Calculated properties

Q: What does r2SCAN with semicore states give for an O atom (bonded to 2 In and 1 Ga at 1.85 to 2.25 Å) in amorphous form of InGaZnO4 (defect-free, melt-quenched sample 5) (remark: such values missed their lab check; a learned potential made the glass)?
A: The ¹⁷O QCC (C_Q) is -4.08 MHz.

Task: estimate the LAK on r2SCAN geometries result for an O atom (bonded to 4 Zn; to 3 Zn without the defect; 3.60 Å from the defect) at an O vacancy holding two H (charge 0; as two H on metals; the missing O was bonded to 4 Zn; nearest metals Zn at 1.9 Å, Zn at 2.0 Å, Zn at 2.1 Å, Zn at 2.1 Å and Zn at 3.7 Å) in amorphous In-Ga-Zn oxide (In:Ga:Zn = 1:1:4) (remark: such values missed their lab check; a learned potential made the glass; includes a lasting rearrangement of the glass; the sign means little, as η is near 1).
Answer: ¹⁷O QCC (C_Q) -1.68 MHz

Task: estimate the r²SCAN result for an O atom (bonded to 2 In, 1 Ga and 1 Zn; 3.60 Å from the defect) at interstitial H (charge -1; as a hydroxyl; nearest metals Ga at 2.4 Å, Ga at 2.6 Å, Zn at 2.6 Å, In at 2.7 Å and In at 2.8 Å) in amorphous In-Ga-Zn oxide (In:Ga:Zn = 5:1:3) (remark: such values missed their lab check; a learned potential made the glass; it may ionize in a larger cell; metals trap two of the electrons, and in HSE06 such forms are almost never as stable as charge +1; includes a lasting rearrangement of the glass).
Answer: ¹⁷O QCC (C_Q) 2.34 MHz and quadrupolar asymmetry parameter ηQ 0.76

Q: What does HSE06 on r2SCAN geometries give for an O atom (bonded to 3 In and 1 Zn at 2.00 to 2.31 Å) in In-Ga-Zn oxide (amorphous, 2:1:1 metal atomic ratio) (defect-free, melt-quenched sample 2) (remark: such values missed their lab check; a learned potential made the glass)?
A: The ¹⁷O QCC (C_Q) is -1.86 MHz.

Task: estimate the r²SCAN result for an O atom (bonded to 2 Ga and 1 Zn at 1.83 to 1.93 Å) in amorphous In-Ga-Zn oxide (In:Ga:Zn = 1:1:2) (defect-free, quenched sample 5) (remark: such values missed their lab check; a learned potential made the glass).
Answer: ¹⁷O QCC (C_Q) 4.73 MHz and quadrupolar asymmetry parameter ηQ 0.39

Q: What does HSE06 on r2SCAN geometries give for an O atom (bonded to 4 In; 3.39 Å from the defect) at interstitial H (charge +1; as a hydroxyl; nearest metals In at 2.7 Å, In at 2.8 Å, In at 3.1 Å, In at 3.2 Å and In at 3.2 Å) in amorphous form of In2O3 (remark: such values missed their lab check; a learned potential made the glass; includes a lasting rearrangement of the glass)?
A: The ¹⁷O QCC (C_Q) is 2.98 MHz.

Q: What does HSE06 on r2SCAN geometries give for an O atom (bonded to 2 Ga and 1 Zn; 3.68 Å from the defect) at interstitial H (charge -1; as H on metal; nearest metals Ga at 1.6 Å, In at 2.5 Å, Zn at 3.3 Å, Zn at 3.3 Å and In at 3.3 Å) in amorphous In-Ga-Zn oxide (In:Ga:Zn = 2:2:1) (remark: such values missed their lab check; a learned potential made the glass; usually not the lowest form at this charge)?
A: The ¹⁷O QCC (C_Q) is 5.39 MHz.